Calculated properties

Crystal & Symmetry & Method & Magnetic moment [μB/atom] & observed \\
\hline
MnGe$_{2}$ & I4/mcm & DFT (r2SCAN) & 0.00 & - \\
Sr$_{9}$Pb$_{3}$N$_{2}$ & P$\bar{3}$m1 & DFT (r2SCAN) & 0.06 & - \\
Na3Mg2OsO6 & C2/m & DFT (r2SCAN) & 0.00 & - \\
CePt$_{2}$Zn & P6$_{3}$/mmc & DFT (r2SCAN) & 0.00 & - \\
NaTlOsF$_{6}$ & P312 & DFT (r2SCAN) & 0.22 & - \\
Ti$_{2}$TaPd$_{3}$ & Cmmm & DFT (r2SCAN) & 0.00 & - \\
Na$_{2}$Cu(SeO$_{4}$)$_{2}$ & P$\bar{1}$ & DFT (r2SCAN) & 0.08 & - \\
Ce$_{2}$GdPt$_{3}$Pb$_{3}$ & Amm2 & DFT (r2SCAN) & 1.04 & - \\
Sr3Sc2IrO9 & P-3m1 & DFT (r2SCAN) & 0.00 & - \\
Mo2Co21B6 & Fm-3m & DFT (r2SCAN) & 0.86 & - \\
SrPaCl$_{6}$ & C2/m & r2SCAN+rVV10 & 0.12 & - \\
MoO(PO$_{4}$) & P$\bar{1}$ & r2SCAN+U & 0.00 & - \\
K$_{4}$CuZn$_{3}$F$_{12}$ & I4/mmm & r2SCAN+U & 0.05 & - \\
BiFeO$_{3}$ & R$\bar{3}$c & r2SCAN+U & 0.00 & BiFeO3 (perovskite): saturation moment per atom = 0.01 μB (in a saturating field, 5 K, weak ferromagnetism of canted antiferromagnet, epitaxial film, SQUID magnetometry) \\
Pu2TcPt3Si4 & P-4m2 & DFT (r2SCAN) & 0.00 & - \\
Tl$_{3}$CdMn$_{2}$Cl$_{9}$ & P$\bar{3}$m1 & r2SCAN+U+rVV10 & 0.00 & - \\
C10H6Br2Cl4CuN2 & C2/c & r2SCAN+rVV10 & 0.00 & - \\
Ti$_{4}$TaBi & P$\bar{1}$ & DFT (r2SCAN) & 0.32 & - \\
HfCo3P2 & C2/m & DFT (r2SCAN) & 0.14 & - \\
BaCoGa$_{2}$ & Cmcm & DFT (r2SCAN) & 0.00 & - \\
Cr$_{14}$MoO$_{24}$ & P$\bar{1}$ & r2SCAN+U & 0.00 & - \\
RbMnThS4 & P-1 & r2SCAN+rVV10 & 0.00 & - \\
Cr$_{2}$NiB$_{2}$ & Immm & DFT (r2SCAN) & 0.00 & - \\
Tl$_{3}$Cr$_{2}$PaS$_{6}$ & C2/m & DFT (r2SCAN) & 0.00 & - \\